First-principles data

Formula, Symmetry, Method, Result
LaMgSiO4F, C2/c, r²SCAN, volume 12.2 Å³ per atom
potassium sulfide, P-62m, HSE06, calculated band gap 3.13 eV